zinc-blende ZnSe in F-43m, N on Se's site, with the pure elements as reservoirs by r2SCAN with HSE06 band edges (remark: not checked against measurements) -> formation energy ΔEf with the Fermi level at the center of the bandgap 2.45 eV, most stable charge state with the Fermi level at midgap -1 e
diamond cubic Si in Fd-3m, Zn on Si's site next to interstitial Cu, charge 0, spin 1/2, about Cs symmetry by DD-PBE0 on HSE06 geometries -> total spin-up minus spin-down population of the Cu atoms 0.06 electrons, total spin-up minus spin-down population of the Si atoms 0.86 electrons, total spin-up minus spin-down population of the Zn atoms 0.08 electrons
surface reaction ScCp2Cl(ads) + AlCl₃(ads) → ScCp2(ads) + AlCl₄(ads) on Al/Sc-terminated Al₃Sc(111) by rev-vdW-DF2 (remark: further bonds break past the saddle) -> Sc-Cl bond length in the transition state (breaking bond) 2.69 Å, d(Cl–Al) at the transition state for the incipient bond 2.94 Å, imaginary frequency of the transition state (magnitude, rigid slab) 50 cm⁻¹, net adsorbate charge at the transition state from Bader analysis -1.15 e, change in forward activation energy on including zero-point energy -0.03 eV
β-Si₃N₄(0001) with NH₂ and NH coverages of 6.0 and 6.0 nm⁻², etch step (*N)2(*NH)SiBr + HF(g) + H2O(g) → (*N)2SiBrF···*NH2 + H2O(g) (HF adding across the Si-N back bond (to *NH), with H2O as the proton's relay), simulation cell of 1.50 nm² by HSE06-D3(BJ)//r2SCAN+rVV10 with a ωB97M-V cluster correction (remark: not checked against measurements) -> total adsorption energy of the two co-adsorbed reactants (negative for exothermic adsorption) -1.07 eV
hydrogen–scandium neutral-atom pair in isolation, lowest-energy spin-unrestricted solution found by scalar-relativistic r2SCAN -> net number of unpaired electrons at 0.6 Å 0.00, net number of unpaired electrons at 0.7 Å 0.00, net number of unpaired electrons at 0.8 Å 0.00, net number of unpaired electrons at 0.9 Å 0.00, net number of unpaired electrons at 1 Å 0.00, net number of unpaired electrons at 1.1 Å 0.00
Mo3Si in Pm-3n, interstitial F by r2SCAN + defect scattering theory (remark: not checked against measurements) -> residual resistivity increase per at.% of defects, dilute limit 14.8 μΩ cm per at.%
w-AlN:In with In at 16.7% of cation sites, (0001) film, +2% epitaxial strain, one Al₄₀In₈N₄₈ SQS supercell by DFT (LDA) (remark: the same calculation in r2SCAN+rVV10 missed its lab check) -> k_t² 10.6 %
glassy InGaZnO₄, Zn atom (bonded to 3 O; to 4 O without the defect; 2.28 Å from the defect) at an O vacancy (charge 0; the missing O was bonded to 2 Ga and 2 Zn; nearest metals Ga at 1.4 Å, Zn at 1.6 Å, Zn at 2.3 Å, Ga at 2.4 Å and Zn at 3.5 Å) by LAK on r2SCAN geometries (remark: such values missed their lab check; a learned potential made the glass) -> zinc-67 quadrupolar coupling C_Q 49.9 MHz
interstitial N₂ in amorphous In-Ga-O (In:Ga = 3:1), charge 0, as an N2 molecule, with N bonded to In at 2.41 Å, and N bonded to no metal by DFT (r2SCAN) (remark: a learned potential made the glass) -> interatomic distance in the N–N bond 1.098 Å, largest harmonic vibrational wavenumber with only the defect atoms free to move 2335 cm⁻¹, mean q_Bader of that N -0.08 e
formation of [SiO₂(C₂H₅O₂)(OH)]²⁻ from [SiO₂(OH)₂]²⁻ and C₂H₆O₂ in aqueous solution with release of H₂O, ligand, in any protonation state: ethylene glycol by ωB97M-V/SMD//B3LYP-D4 with 12 explicit outer waters plus a DLPNO-CCSD(T) correction found without them (remark: not checked against measurements, and ωB97M-V/SMD's mean absolute error on binding constants is 1.8 log units) -> log K value for the reaction at 25 °C 0.5
fluorine–chromium neutral-atom pair in isolation, lowest-energy state found, with respect to the isolated atoms by scalar-relativistic LDA (remark: not checked against measurements) -> two-body interaction energy at 0.125 Å separation 10594.9 eV, two-body interaction energy at 0.15 Å separation 7698.2 eV, two-body interaction energy at 0.2 Å separation 4397.0 eV, two-body interaction energy at 0.25 Å separation 2723.6 eV, two-body interaction energy at 0.3 Å separation 1808.8 eV, two-body interaction energy at 0.35 Å separation 1268.0 eV
zinc-blende BN, boron vacancy (VB), defect charge -2, electron spin 1/2, point symmetry close to C_3v by DD-PBE0 on HSE06 geometries -> total spin-up minus spin-down population of the B atoms -0.01 electrons, total spin-up minus spin-down population of the N atoms 1.01 electrons